r2SCAN+rVV10 run on TiI4 adsorbed on fluorinated monoclinic HfO2(-111), with 18.3 F per nm², coverage 0.76 per nm², intact (remark: the surface is metastable, as it has a lower form; a bond of the surface opens) finished: shortest I(adsorbate)-Hf(surface) bond length = 2.94 Å, shortest Ti(adsorbate)-F(surface) bond length = 2.04 Å, largest I-Ti bond length change upon adsorption = 0.283 Å
r2SCAN run on TaN (P-6m2), WC-type crystal, [0001] compressive loading, cell otherwise free to relax finished: lowest phonon frequency at 16% compressive strain (small-supercell wavevectors, translational modes excluded, negative if imaginary) = 2.51 THz, lowest phonon frequency at 20% compressive strain (small-supercell wavevectors, translational modes excluded, negative if imaginary) = -0.85 THz
ωB97M-V//PBE0-D3(BJ) run on gas-phase reaction SiCl3OCH(CH2N(CH3)2)(CH3) → CH3N(CH3)CH2CHCH2 + SiCl3OH (remark: not checked against measurements) finished: ΔH_298K of reaction = 79.8 kJ/mol
HSE06 ΔSCF on r2SCAN geometries run on bixbyite In₂O₃, Mg_In–F_O center, charge 0, on the In site with 6 O at 2.18 Å, atom: F with 1 Mg at 2.17 Å, 3 In at 2.23 to 2.40 Å and 3 O at 2.71 to 2.78 Å, part of the defect (remark: such values missed their lab check, which had only other elements) finished: F 1s BE shift referenced to the fluorine-on-oxygen defect with charge +1 = -0.57 eV
r2SCAN on r2SCAN+rVV10 geometries run on phosphosilicate glass with one P to eight Si (modelled as Si32P4O74), reaction P=O + H2O → P(OH)-OH of one molecule with one P=O bond, at one 1.45 Å bond picked as typical, with the attacked P bonded to O at 1.45, O at 1.57, O at 1.57 and O at 1.58 Å, and the double bond's O to 1 P (remark: not checked against measurements; the glass is a bond-switching model) finished: energy of the pre-reaction complex relative to the gas-phase molecule and the bare glass = -0.30 eV
r2SCAN run on In-Ga-O in the amorphous phase (In:Ga at. ratio 3:1), O atom (bonded to 4 In; 3.74 Å from the defect) at interstitial H (charge -1; as H on metal; nearest metals Ga at 1.7 Å, In at 1.7 Å, Ga at 2.6 Å, In at 2.9 Å and In at 3.4 Å) (remark: such values missed their lab check; a learned potential made the glass; usually not the lowest form at this charge; includes a lasting rearrangement of the glass; the sign means little, as η is near 1) finished: nuclear quadrupole coupling constant C_Q of ¹⁷O = -1.51 MHz, quadrupolar asymmetry = 1
LAK on r2SCAN geometries run on amorphous InGaZnO₄, O atom (bonded to 2 In and 1 Zn; 3.76 Å from the defect) at an O vacancy (charge 0; the missing O was bonded to 3 In and 1 Zn; nearest metals In at 1.5 Å, In at 2.0 Å, In at 2.4 Å, Zn at 2.5 Å and Zn at 3.1 Å) (remark: such values missed their lab check; a learned potential made the glass) finished: nuclear quadrupole coupling constant C_Q of ¹⁷O = 4.43 MHz
collision-limit rate theory on ωB97M-V//ωB97X-D3(BJ) run on the gas-phase ligand exchange YCl3 + AlH3 → YHCl2 + AlH2Cl (remark: not checked against measurements; no saddle was found, and the real rate may be far lower; the pair may be trapped as a complex) finished: upper bound on log₁₀(k_∞/k_coll) at 100 °C = -7.8, upper bound on log₁₀(k_∞/k_coll) at 200 °C = -5.8, upper bound on log₁₀(k_∞/k_coll) at 300 °C = -4.5, upper bound on log₁₀(k_∞/k_coll) at 400 °C = -3.6
HSE06 run on GaN, Nᵢ–B_Ga center, charge 0, spin 1/2, about Cs symmetry, nucleus: N with 1 N at 1.35 Å, 1 B at 1.50 Å and 1 Ga at 2.17 Å, part of the defect and with the most spin finished: spin-up minus spin-down p occupation in the atom's PAW sphere = 0.421 electrons
PBEsol+SOC + Boltzmann transport run on fluorite AuAl2(110) with one adsorbed N atom per cell, 153 Å² surface cell (remark: the same calculation in r2SCAN missed its lab check on pure metals; the bare face reconstructs in this cell; includes a change of the whole surface's reconstruction) finished: diffuse scattering fraction 1 - p (0 for specular scattering) = 0.672, resistivity increase due to surface scattering times film thickness, per surface, for thick films, averaged over the direction of current flow = 13.41 μΩ cm nm, Δρ·d per surface, thick-film limit, I ∥ [1-10] = 15.10 μΩ cm nm, Δρ·d per surface, thick-film limit, I ∥ [001] = 11.72 μΩ cm nm, cross section for diffuse scattering per defect = 61.5 Å², defect-induced increase in the resistivity-thickness product, scaled to a defect density of 1 nm⁻² = 12.26 μΩ cm nm
ωB97M-V/SMD//B3LYP-D4 run on aqueous cleavage of the Si-O bond of Si(CH3)(OH)2-OSiH3 (a cluster model of a low-k organosilicate) by NH2OH (by its O), extra explicit waters: 3, etchant: 1 M, mechanism: associative (remark: this method missed its lab check) finished: gas-phase electronic contribution to the activation free energy at 25 °C = 62.2 kJ/mol, continuum solvation term of the activation Gibbs energy ΔG‡ at 25 °C = -31.0 kJ/mol, ΔZPE‡ at 25 °C = 11.1 kJ/mol, thermal correction to ΔH‡ at 25 °C (ZPE not included) = -3.9 kJ/mol, activation entropy term −TΔS‡ at 25 °C = 60.5 kJ/mol
DD-PBE0 run on interstitial molecular O₂ in amorphous indium zinc oxide (In:Zn = 1:5), at a site beside a void where it rests at charge 0 as a triplet O2 molecule, with O bonded to In at 2.62 Å, and O bonded to Zn at 2.44 Å (remark: a learned potential made the glass; not checked against measurements, and a related check on crystals missed; one site in one model; includes a lasting rearrangement of the glass) finished: transition level (0/−2) below E_c = 1.35 eV, acceptor level (0/−1) below E_c = 1.86 eV, double acceptor level (−1/−2) below E_c = 0.84 eV
PBE0-D3(BJ)/SMD//B3LYP-D4 run on wet-etch step in which aqueous NH₂OH, reacting through its O, breaks the Ge-O bond of Ge(OH)₃-OGe(OH)₃ (cluster model for GeO₂), 3 additional explicit water molecules, 1 M etchant, associative pathway, not the lowest path found (remark: this method missed its lab check) finished: Gibbs free energy of activation ΔG‡ at 25 °C for the greatest climb from the reactants or any previously reached minimum = 52.5 kJ/mol
HSE06 run on β-Si₃N₄ (P6₃/m), Oᵢ–P_Si center, charge 0, spin 1/2, about Cs symmetry, nucleus: Si with 4 N at 1.72 to 1.73 Å, 1.72 Å from the atom with the most spin, mean of 2 alike (remark: the isotropic part lacks core polarization) finished: weakest principal silicon-29 hyperfine coupling = 31.0 MHz, middle principal silicon-29 HFC value by magnitude = 32.1 MHz, largest-magnitude principal value of the ²⁹Si hyperfine tensor = 33.6 MHz
PBEsol run on OH-terminated amorphous SiO₂ (4.1 OH nm⁻²), band of the bend of CH bonded to two C (the 3rd highest in wavenumber of 6 such; 2 modes per cell) at the reacting site after the step O-H* + SiPh(OMe)3 → O-SiPh(OMe)2* + MeOH, simulation cell of 1.5 nm² (remark: such values missed their lab check in r2SCAN+rVV10; one small patch, and a learned potential made the glass; the product may have lower forms) finished: intensity-weighted band centre (harmonic) = 1142 cm-1
rev-vdW-DF2 run on atomic Mo adsorbed on Mo(110) finished: nearest-neighbor distance from adsorbate Mo to surface Mo = 2.39 Å
ωB97M-V/SMD//B3LYP-D4 with no outer waters run on aqueous conversion of [FeF2(OH)(H2O)3] (distorted octahedral, sextet) to [FeF2(OH)(H2O)2] (trigonal bipyramidal, sextet), any H2O consumed or released counted as liquid water (remark: not checked against measurements) finished: standard Gibbs free energy change at 25 °C = 0.8 kJ/mol
scalar-relativistic r2SCAN run on free pair of neutral argon and chromium atoms, lowest-energy state found, separate α and β spatial orbitals finished: number of excess majority-spin electrons at a distance of 0.5 Å = 0.00, number of excess majority-spin electrons at a distance of 0.6 Å = 0.00, number of excess majority-spin electrons at a distance of 0.7 Å = 2, number of excess majority-spin electrons at a distance of 0.8 Å = 2, number of excess majority-spin electrons at a distance of 0.9 Å = 2, number of excess majority-spin electrons at a distance of 1 Å = 4
HSE06 run on Si dangling bond (backed by two Ge and one Si) with added S near the interface of HfO2/SiO2 on Si0.75Ge0.25(001) strained to Si, 0.6 Å into the Si₀.₇₅Ge₀.₂₅ from interface 4, lower (001) face of Si₀.₇₅Ge₀.₂₅ against SiO₂ (remark: one site in one model; a metastable level; a lower structure may be missing; the passivant also bonds to other atoms; this method missed its lab check) finished: +1/0 trap level above the Si₀.₇₅Ge₀.₂₅ valence band edge = 0.23 eV
r2SCAN+rVV10 run on monoclinic P21/c HfO₂ with 6.25% of the cation sites substituted by W and 3.12% left vacant for charge compensation, zero pressure, one Hf₂₉W₂O₆₄ SQS finished: ECN(W) = 5.4, average bond length l_av of W = 1.930 Å, ECN(Hf) = 6.7, average bond length l_av of Hf = 2.123 Å, ECN(O) = 3.3, average bond length l_av of O = 2.107 Å
ωB97X-D3(BJ) run on gaseous BOF2⁻, singlet, anion of: difluorooxoboron finished: zero-point energy = 0.320 eV
ωB97X-D3(BJ) run on entrance complex for the GaF₂ + SiH₃F abstraction channel of the gas-phase GaF₃ + SiH₃ reaction, in the doublet electronic state finished: entropy relative to the separated reactants at 298 K and 1 bar = -123.3 J/(mol K), Ga–Si distance for the extra bond between the two reactants = 2.70 Å, Mayer bond order of the additional Ga–Si bond between the two reactants = 0.35, Hirshfeld partial charge summed over the first reactant's atoms = -0.27 e, excess of spin-up over spin-down electrons on the first reactant's atoms = 0.36
ωB97X-D3(BJ) run on gaseous Mo(CO)4(PH3)⁺, doublet, cation of: tetracarbonyl(phosphine)molybdenum finished: highest integrated spin density on one carbonyl ligand (Hirshfeld partitioning) = 0.11, Hirshfeld spin population of the coordinated phosphine = 0.04
r2SCAN run on amorphous Ga-Zn oxide (Ga:Zn = 5:1), Ga atom (bonded to 4 O; 2.48 Å from the defect) at interstitial H (charge +1; as a hydroxyl; nearest metals Ga at 2.5 Å, Zn at 2.6 Å, Ga at 2.8 Å, Ga at 3.4 Å and Zn at 3.5 Å) (remark: such values missed their lab check; a learned potential made the glass; includes a lasting rearrangement of the glass) finished: ⁷¹Ga NMR quadrupolar coupling parameter C_Q = -16.6 MHz, quadrupolar asymmetry = 0.82